Computed values

Ga6TeS2Se3, sheet / r²SCAN (remark: doubtful: it includes the strain energy of another functional's geometry) / energy of mixing from Ga2TeSe and Ga2SSe as such sheets -9.919 meV/atom